Simulation summary

## Ta2Re5GeB2 [P4/mbm], (100) surface
r2SCAN results
specific surface energy: 2.88 J/m2

## LiAlSiTe4 [I-4], (110) surface
r²SCAN+rVV10 results
specific surface energy: 0.52 J/m2

## ZnBe2S3 (zinc beryllium sulfide) [No. 36], (310) facet
r2SCAN results
specific surface energy: 0.58 J/m2

## BaSiSe3 [No. 62], (001) facet
r2SCAN results
specific surface energy: 0.29 J/m2

## Al2GeO5 [No. 9], (001) facet
r2SCAN results
remark: may be polar
specific surface energy: 1.71 J/m2

## BaPb2As2 (barium lead arsenide) [No. 166], (0001) facet
r²SCAN+rVV10 results
specific surface energy: 0.25 J/m2

## Ti3NbTc4 [I4/mmm], (101) surface
r2SCAN results
specific surface energy: 2.98 J/m2

## Ho2ScHfRe6Os2 [No. 156], (01-12) facet
r2SCAN results
specific surface energy: 2.65 J/m2

## LaNi2Si2 [I4/mmm], (112) surface, no spin
r2SCAN results
specific surface energy: 1.43 J/m2

## CrRe2N2 (chromium rhenium nitride) [No. 57], (013) facet
r2SCAN results
specific surface energy: 2.47 J/m2

## Sc-Ta-W-Re compound Sc2Ta2W3Re2 [No. 139], (001) facet
r²SCAN+rVV10 results
specific surface energy: 0.99 J/m2

## Gd2Zr2O7 (gadolinium zirconium oxide) [No. 38], (010) facet
r2SCAN results
remark: perhaps lowered by a distortion
specific surface energy: 1.18 J/m2

## Li-Ta-Os compound LiTa3Os4 [No. 141], (211) facet
r2SCAN results
specific surface energy: 3.20 J/m2

## GeF2 [No. 19], (102) facet
r²SCAN+rVV10 results
specific surface energy: 0.26 J/m2

## stibiotantalite (TaSbO4), (010) facet
r2SCAN results
specific surface energy: 0.93 J/m2

## Li2Ta5Os3Ir3Al2Sn3 [No. 5], (31-1) facet
r2SCAN results
remark: may be polar
specific surface energy: 2.21 J/m2

## Hf-Sn compound Hf2Sn [No. 194], (0001) facet
r2SCAN results
specific surface energy: 1.66 J/m2

## CaLa3Hf2Ru2O12 [No. 1], (11-2) facet
r2SCAN results
specific surface energy: 1.39 J/m2

## La2NS [No. 194], (10-12) facet
r2SCAN results
specific surface energy: 0.89 J/m2

## TaWCN [P3m1], (10-11) surface
r2SCAN results
specific surface energy: 3.14 J/m2

## HfCo2 [P63/mmc], (11-23) surface
r2SCAN results
specific surface energy: 2.52 J/m2

## Sc4Zr2Cu8Be12Zn3 [No. 12], (110) facet
r2SCAN results
specific surface energy: 1.96 J/m2

## Sr2TaN3 (strontium tantalum nitride) [No. 15], (010) facet
r2SCAN results
specific surface energy: 0.76 J/m2

## Pt4Ge (platinum germanide) [No. 156], (01-11) facet
r²SCAN+rVV10 results
specific surface energy: 1.22 J/m2